Computed values

At the PET-OMat-S (machine-learned potential) level, CaLaIrZn (space group Amm2) shows a softest optical mode frequency at q = 0 (negative if unstable) of 75.35 cm^-1.
According to SevenNet-l3i5+D3(BJ) (machine-learned potential), BaAl2TiO6 (space group R-3) has a softest optical mode frequency at q = 0 (negative if unstable) of 70.80 cm^-1.
According to PBEsol, trigonal GeSi4C5 (space group P3m1) has a softest optical mode frequency at q = 0 (negative if unstable) of 130.1 cm^-1.
According to SevenNet-0 (machine-learned potential), monoclinic Ag2AlInO4 (space group P2/m) has a softest optical mode frequency at q = 0 (negative if unstable) of 65.41 cm^-1.
According to vdW-DF-cx, tetragonal NaAlSi (space group P4/nmm) ((001) in-plane biaxial strain of +2%) has a softest optical mode frequency at q = 0 (negative if unstable) of 118.4 cm^-1.
According to MACE-MPA-0 (machine-learned potential), PtCu6 (space group Fmmm) has a softest optical mode frequency at q = 0 (negative if unstable) of -69.43 cm^-1.
According to PBEsol, Mg4Sn3S7 (space group Imm2) has a softest optical mode frequency at q = 0 (negative if unstable) of -50.85 cm^-1.
At the PBEsol level, tetragonal RuFe3Cd4 (space group P4/mmm) shows a softest optical mode frequency at q = 0 (negative if unstable) of 74.93 cm^-1.
According to PBEsol, chalcopyrite MgSiN2 (+2.4% biaxial strain parallel to (001), zero out-of-plane strain) has a softest optical mode frequency at q = 0 (negative if unstable) of 263.0 cm^-1, an average electronic part of the relative permittivity of 4.578, an orientationally averaged refractive index in the long-wavelength limit of 2.140 and a double refraction (ne − no) of 0.076.
At the SevenNet-0 (machine-learned potential) level, Ba4NiAsO8 (space group Cmmm) shows a softest optical mode frequency at q = 0 (negative if unstable) of 81.01 cm^-1.
According to PET-OMat-S (machine-learned potential), MoCr3B4 (space group Pm) has a softest optical mode frequency at q = 0 (negative if unstable) of 208.5 cm^-1.
According to EAM (force field), gamma TiAl (uniaxial [110] strain of +2.25%, laterally clamped) has a softest optical mode frequency at q = 0 (negative if unstable) of 139.2 cm^-1.
At the r²SCAN level, hexagonal Zr2FeZn3 (space group P63/mmc) (remark: doubtful) shows a softest optical mode frequency at q = 0 (negative if unstable) of -199.1 cm^-1.
According to MACE-MPA-0 (machine-learned potential), orthorhombic TiZr3Co4 (space group Pmmm) has a softest optical mode frequency at q = 0 (negative if unstable) of -26.61 cm^-1.
At the PET-MAD-S 1.6 (machine-learned potential) level, rhombohedral TiV3C3 (space group R3m) shows a softest optical mode frequency at q = 0 (negative if unstable) of 107.4 cm^-1.
At the PET-OMAD-S (machine-learned potential) level, MgCd2Hg2S5 (space group C2/m) shows a softest optical mode frequency at q = 0 (negative if unstable) of -102.9 cm^-1.
At the MACE-MPA-0 (machine-learned potential) level, Sn8Si7C (space group R3m) shows a softest optical mode frequency at q = 0 (negative if unstable) of 23.15 cm^-1.
According to r²SCAN, trigonal SrCd2As2 (space group P-3m1) (uniaxial [0001] strain of +1.6%, laterally clamped) has a softest optical mode frequency at q = 0 (negative if unstable) of 59.94 cm^-1.
According to PET-MAD-S 1.6 (machine-learned potential), orthorhombic ScZr2Ag3Al3 (space group Amm2) has a softest optical mode frequency at q = 0 (negative if unstable) of 102.5 cm^-1.
According to rev-vdW-DF2, monoclinic Te2O2SeS (space group Pm) (remark: doubtful: it relaxed to a cell whose proportions differ from the given one's by over 8%) has a softest optical mode frequency at q = 0 (negative if unstable) of 12.27 cm^-1, a strong-absorption edge at α = 10 × 10⁴ cm⁻¹ of 1.837 eV, a reflectance at 589 nm of 46.83 %, an index of refraction at 589 nm of 4.990, an optical constant k at λ = 589 nm of 1.289 and an index of refraction at 193 nm of 1.040.
According to PET-MAD-S 1.6+D3(BJ) (machine-learned potential), tetragonal CBrN (space group I4mm) has a softest optical mode frequency at q = 0 (negative if unstable) of 120.7 cm^-1.
At the PET-OMat-S (machine-learned potential) level, orthorhombic WAu5 (space group Cmmm) shows a softest optical mode frequency at q = 0 (negative if unstable) of 44.58 cm^-1.
According to PBEsol, tetragonal Sc2Au (space group I4/mmm) has a softest optical mode frequency at q = 0 (negative if unstable) of 119.3 cm^-1, a reflectance at 589 nm of 57.75 %, an index of refraction at 589 nm of 1.956, an index of refraction at 193 nm of 1.731 and an optical constant k at λ = 193 nm of 2.448.
According to PBEsol, monoclinic HfZrO4 (space group P21/c) has a softest optical mode frequency at q = 0 (negative if unstable) of 87.46 cm^-1, an average electronic part of the relative permittivity of 4.939 and an orientationally averaged refractive index in the long-wavelength limit of 2.222.
According to PET-OMat-S (machine-learned potential), Ti2Ir3CuSi4 (space group P-4m2) has a softest optical mode frequency at q = 0 (negative if unstable) of 47.37 cm^-1.
According to SevenNet-0+D3(BJ) (machine-learned potential), ZnCdSbN3 (space group Cm) has a softest optical mode frequency at q = 0 (negative if unstable) of 54.71 cm^-1.
At the PET-OMat-S (machine-learned potential) level, monoclinic Co10CuRu (space group Cm) shows a softest optical mode frequency at q = 0 (negative if unstable) of 107.8 cm^-1.
At the PET-OMat-S (machine-learned potential) level, tetragonal Ti4RuRh (space group P4/mmm) shows a softest optical mode frequency at q = 0 (negative if unstable) of 108.8 cm^-1.
According to PBEsol, trigonal TlMgSbBr6 (space group P312) has a softest optical mode frequency at q = 0 (negative if unstable) of 19.79 cm^-1, an average electronic part of the relative permittivity of 4.514 and an orientationally averaged refractive index in the long-wavelength limit of 2.124.
According to PBEsol, SrIr3In2 (space group P6/mmm) has a softest optical mode frequency at q = 0 (negative if unstable) of -110.9 cm^-1.
According to Stillinger-Weber (force field), Zn5STe4 (space group Imm2) has a softest optical mode frequency at q = 0 (negative if unstable) of 53.20 cm^-1.
According to SevenNet-0 (machine-learned potential), orthorhombic NbIrCo2 (space group Amm2) has a softest optical mode frequency at q = 0 (negative if unstable) of 64.09 cm^-1.